{"compound": "GaInN2", "space_group": "P4/mmm, tetragonal", "method": "PBE", "density [g/cc]": 7.598, "average nearest-neighbor distance ⟨dNN⟩ [Å]": 2.261, "lattice parameter along the a axis [Å]": 3.205, "c lattice constant [Å]": 4.522, "⟨d⟩ from the Ga site to its 6 NNs [Å]": 2.265}
{"compound": "wurtzite AlN", "space_group": "P63mc, hexagonal", "system": "-3% (11-20) biaxial strain", "measured": "unstrained AlN (2H, P63mc): a = 3.114, c = 4.986 Å; unstrained AlN (wurtzite, P63mc): density 3.26 g/cm³ (300 K)", "method": "PBE", "lattice parameter along the a axis [Å]": 3.076, "c lattice constant [Å]": 4.866, "density [g/cc]": 3.330, "average nearest-neighbor distance ⟨dNN⟩ [Å]": 1.873, "minimum first-shell distance around Al [Å]": 1.873, "longest Al bond length in the first coordination shell [Å]": 1.886}
{"compound": "Al3GaO6", "space_group": "R-3, rhombohedral", "system": "ordered R-3 structure with 50% unlike-atom pairs", "method": "PBEsol", "ΔE relative to the R3 configuration [meV atom⁻¹]": 3.244}
{"compound": "InGa3Se3S", "space_group": "P3m1, trigonal", "system": "4 GPa", "method": "r2SCAN+rVV10", "volume [Å^3/atom]": 23}
{"compound": "antifluorite Li2Se", "space_group": "Fm-3m", "method": "LDA", "electron effective mass [m_0]": 0.37}
{"compound": "cubic CsPbF3", "method": "HSE06+D3(BJ)", "calculated bandgap [eV]": 4.0}
{"compound": "SbFeO3", "space_group": "R3c, rhombohedral", "system": "FM", "method": "PBEsol", "total magnetic moment per atom [μB per atom]": 0.5}
{"compound": "CoVS4", "space_group": "Cmmm, orthorhombic", "method": "PBE", "formation energy per atom [eV atom⁻¹]": -0.5}
{"compound": "SbF5", "space_group": "P63/mmc", "method": "PET-MAD-S 1.6+D3(BJ) (machine-learned potential)", "volume [Å^3/atom]": 16}
{"compound": "half-Heusler MgCuBi", "space_group": "F-43m, cubic", "system": "+1.5% (110) biaxial strain", "method": "r²SCAN", "density of states within about 0.2 eV of the Fermi energy [states/eV per atom]": 0.164, "average Fermi velocity [10⁵ m/s]": 7.235, "total energy per atom referenced to zero strain [meV atom⁻¹]": 3.783, "direction-averaged in-plane stress σip (positive for tension) [GPa]": 1.770}
{"compound": "TaSnTe4", "space_group": "P2/m, monoclinic", "method": "rVV10", "density of states within about 0.2 eV of the Fermi energy [states/eV per atom]": 0.482}
{"compound": "MoRu9", "space_group": "P-6m2", "system": "-1% biaxial strain in the (0001) plane", "method": "r²SCAN", "(0001) out-of-plane strain [%]": 0.580}
{"compound": "Pb2BiTaO6", "space_group": "P4/mmm, tetragonal", "method": "AM05", "density of states within about 0.2 eV of the Fermi energy [states/eV per atom]": 0.179}
{"compound": "Co3PdB2", "space_group": "Fmm2", "system": "spins ferromagnetic", "method": "r²SCAN", "density of states within about 0.4 eV of the Fermi energy [states/eV per atom]": 0.653, "spin polarisation near the Fermi level [%]": -61.87, "maximum local spin moment [μ_B]": 1.493}
{"compound": "GeBi3SbS7", "space_group": "P3m1, trigonal", "method": "optB88-vdW", "calculated direct gap Eg,dir [eV]": 0.581}
{"compound": "Ga5YN6", "space_group": "P3m1", "method": "PBE", "remark": "doubtful: the cell is unstable against strain in DFT", "C11 [GPa]": 267.8, "C12 [GPa]": 91.50, "C13 [GPa]": 81.07, "C33 [GPa]": 311.0, "C44 [GPa]": -52.92}